{"formula": "Y4N3", "sg": "I4/mmm", "case": "(100) surface, 4.9 Å film", "xc": "PET-OMAD-S (machine-learned potential)", "surface energy [J/m²]": 0.9}
{"formula": "Ca₂HfBiO₆", "sg": "C2/m", "xc": "r2SCAN meta-GGA", "mean distance from Ca to its 5 nearest neighbours [Å]": 2.403}
{"formula": "SrSnGeO5", "sg": "C2/c", "case": "neutral H interstitial, 32-atom cell", "xc": "optB88-vdW", "computed widest gap near the Fermi level [eV]": 2.518, "computed gap between filled and empty levels [eV]": 0.000}
{"formula": "La6BiSe5", "sg": "C2/m", "case": "(010) surface, 13.0 Å film", "xc": "HSE06 hybrid DFT", "work function [eV]": 2.3}
{"formula": "In3N2P", "sg": "P1", "case": "S substituting for N (site 2 of 4), 1 in 16", "xc": "DFT-LDA", "remark": "doubtful: it includes the strain energy of another functional's geometry", "substitution energy [eV]": -0.7}
{"formula": "TaPt₂", "sg": "I4/mmm", "xc": "HSEsol", "computed band gap [eV]": 0.0}
{"formula": "BaRuO₄", "sg": "P2₁/c", "case": "oxygen-site fluorine (site 4 of 4), substitution level 1/16", "xc": "HSE06 hybrid DFT", "substitution energy [eV]": -1.1}
{"formula": "TaV₃Te₈", "sg": "R3̄m", "case": "isolated sheet, 1L", "xc": "TM", "work function [eV]": 4.7}
{"formula": "Y₅Ru₄Ni", "sg": "P4/mmm", "case": "(101) facet, 6.6 Å thick", "xc": "DFT-LDA", "density of states within about 0.2 eV of the Fermi level [states/eV per atom]": 1.018}
{"formula": "kesterite Cu₂ZnSnSe₄", "xc": "HISS", "computed widest gap near the Fermi level [eV]": 1.189, "computed gap between filled and empty levels [eV]": 1.189, "experiment": "band gap = 1.0 eV (kesterite, approximate value)"}
{"formula": "MoMnGaC", "sg": "P3̄m1", "case": "(112̄0) facet, 5.9 Å thick", "xc": "HSE12", "computed band gap [eV]": 0.0}
{"formula": "Zr₅GaSn₂", "sg": "I4/mcm", "case": "(101) facet, 12.2 Å thick", "xc": "HSE06 hybrid DFT", "work function [eV]": 3.5}